Task: estimate the r2SCAN meta-GGA result for Cs3Rb3Zn2HgTe3 (Imm2).
Answer: formation energy -0.7 eV per atom